Simulation summary

formation of cyclo[CCCH(O)CHCH]* and H* from cyclo[CCH(O)CHCHCH]* on the Ru(10-15) facet was studied in optB88-vdW//rev-vdW-DF2 (remark: the same calculation in rev-vdW-DF2 missed its lab check), where its barrier height from the adsorbed reactant to the transition state equals 0.62 eV.
Within r²SCAN, a Ga atom (bonded to 6 O at 1.93 to 2.22 Å) in amorphous Ga2O3 (defect-free, quenched sample 3) (remark: such values missed their lab check; a learned potential made the glass) is found to have a quadrupole interaction constant C_Q of the ⁷¹Ga nucleus of -16.2 MHz and a quadrupolar asymmetry of 0.51.
An O atom (neighbours In at 2.10 Å (which has 5 O), In at 2.17 Å (5 O), In at 2.27 Å (5 O), In at 2.39 Å (6 O); 2.72 Å from the defect) at an O vacancy (charge 0; the missing O was bonded to 4 In; nearest metals In at 2.0 Å, In at 2.0 Å, In at 2.4 Å, In at 2.7 Å and In at 4.0 Å) in amorphous In2O3 was studied in r²SCAN (remark: not checked against measurements; a learned potential made the glass; it may ionize in a larger cell; with the core hole its sign may differ), where its initial-state oxygen 1s core-electron binding energy minus its mean value in the film without defects equals 0.55 eV and its change in the atom's initial-state O 1s binding energy on introducing the defect equals 0.27 eV.
A vanadium-for-Si substitution in 4H-SiC (k configuration on the Si sublattice, M(q = 0) = 1 μ_B, M(q = -1) = 2 μ_B) was studied in r²SCAN (remark: such barriers missed their lab check, and real ones can be far lower), where its classical barrier to electron trapping by the defect in charge state 0, from configuration-coordinate curves equals 0.23 eV, its Marcus barrier for conduction-band electron capture by the 0 charge state equals 0.21 eV, its classical hole capture barrier at charge -1 from the configuration coordinate diagram equals 1.65 eV and its Marcus barrier for hole capture in charge state -1 equals 1.55 eV.